| Crystal | Space group | System | Functional | Remark | Result |
|---|---|---|---|---|---|
| diamond cubic silicon | - | substitutional scandium impurity, net magnetization 0 μB (q = +1), 1 μB (q = 0), metastable geometry for q = +1 | DD-r2SCAN | one charge would lose its carrier to a band; the carrier changes its orbital on the way; such barriers missed their lab check, and real ones can be far lower | classical hole-capture energy barrier from the crossing of the configuration-coordinate curves, initial charge 0 0.10 eV |
| IGZO (InGaZnO4) | P2/m | selenium on the oxygen site, with an ordered cation distribution, O site with local environment 1 Ga + 3 In, mean neighbour distance 2.15 Å, net spin moment 0 μB when the charge is +6 and 1 μB when it is +5, in a metastable geometry when it is +6 | HSE | it has rearranged away from the named sites; the same atoms are lower as another defect; a lower electronic state was found; one charge is never the lowest (negative U); an unsure charge correction; one vibration describes it poorly; such barriers missed their lab check, and real ones can be far lower | classical hole-capture energy barrier from the crossing of the configuration-coordinate curves, initial charge +5 0.49 eV |
| monoclinic hafnia | P21/c | gold on the hafnium site, net magnetization 0 μB (q = +1), 1 μB (q = 0), metastable geometry for q = 0 | HISS | one charge is never the lowest (negative U); from an extrapolated curve; such barriers missed their lab check, and real ones can be far lower | classical barrier to electron trapping by the defect in charge state +1, from configuration-coordinate curves 1.91 eV |
| monoclinic zirconium dioxide | - | chromium on the zirconium site, net spin moment: 2 μB for charge 0, 3 μB for charge -1 | DD-r2SCAN | such barriers missed their lab check, and real ones can be far lower | classical barrier to electron trapping by the defect in charge state 0, from configuration-coordinate curves 1.66 eV; Marcus activation energy for electron capture by the defect in charge state 0 1.99 eV |
| β-Ga2O3 | C2/m | vacancy of Ga, on the Ga site with 4 O neighbours at a mean 1.84 Å, net spin 1 μB at charge -2 and 0 μB at charge -3, in a metastable form at charge -3 | r²SCAN | one charge is never the lowest (negative U); the host also self-traps holes; from an extrapolated curve; such barriers missed their lab check, and real ones can be far lower | classical hole-capture energy barrier from the crossing of the configuration-coordinate curves, initial charge -3 0.24 eV |
| 4H-silicon carbide | - | vacancy-arsenic pair (V_{C}–As_{Si}), hk configuration, Si(h) and C(k) sites, total magnetic moment 1 μ_B for q = 0 and 0 μ_B for q = -1 | HSE | such barriers missed their lab check, and real ones can be far lower | classical barrier to electron trapping by the defect in charge state 0, from configuration-coordinate curves 0.07 eV; Marcus activation energy for electron capture by the defect in charge state 0 0.02 eV; Marcus barrier for hole capture in charge state -1 1.66 eV |
| β-Si3N4 | P63/m | Re on Si's site, net spin 2 μB at charge +1 and 1 μB at charge 0 | HISS | such barriers missed their lab check, and real ones can be far lower | classical hole-capture energy barrier from the crossing of the configuration-coordinate curves, initial charge 0 1.45 eV; Marcus barrier for hole capture in charge state 0 1.35 eV |
| α-quartz silicon dioxide | P3221 | interstitial copper, net spin moment: 0 μB for charge +1, 1 μB for charge 0 | DD-r2SCAN | one charge is never the lowest (negative U); one vibration describes it poorly; from an extrapolated curve; such barriers missed their lab check, and real ones can be far lower | classical barrier to electron trapping by the defect in charge state +1, from configuration-coordinate curves 0.04 eV; Marcus activation energy for electron capture by the defect in charge state +1 0.01 eV |
| diamond-cubic germanium | - | hydrogen-carbon pair (H_{i}–C_{Ge}), net magnetization 1 μB (q = 0), 0 μB (q = -1), metastable geometry for q = 0 | r²SCAN | it has rearranged away from the named sites; one charge would lose its carrier to a band; the carrier changes its orbital on the way; depends on the cell's size; from an extrapolated curve; such barriers missed their lab check, and real ones can be far lower | classical barrier to electron trapping by the defect in charge state 0, from configuration-coordinate curves 0.04 eV; Marcus activation energy for electron capture by the defect in charge state 0 0.09 eV; classical hole-capture energy barrier from the crossing of the configuration-coordinate curves, initial charge -1 0.06 eV; Marcus barrier for hole capture in charge state -1 0.07 eV |
| α-aluminum oxide | - | phosphorus on the oxygen site, net magnetization 0 μB (q = +3), 1 μB (q = +2), metastable geometry for q = +2 | HSE | it has rearranged away from the named sites; one charge is never the lowest (negative U); such barriers missed their lab check, and real ones can be far lower | classical barrier to electron trapping by the defect in charge state +3, from configuration-coordinate curves 1.13 eV; Marcus activation energy for electron capture by the defect in charge state +3 0.43 eV; Marcus barrier for hole capture in charge state +2 1.20 eV |
| wurtzite gallium(III) nitride | P63mc | vacancy-tin pair (V_{N}–Sn_{Ga}), net spin moment: 1 μB for charge +1, 0 μB for charge 0 | r²SCAN | such barriers missed their lab check, and real ones can be far lower | classical barrier to electron trapping by the defect in charge state +1, from configuration-coordinate curves 0.04 eV; Marcus activation energy for electron capture by the defect in charge state +1 0.04 eV; classical hole-capture energy barrier from the crossing of the configuration-coordinate curves, initial charge 0 0.80 eV; Marcus barrier for hole capture in charge state 0 0.68 eV |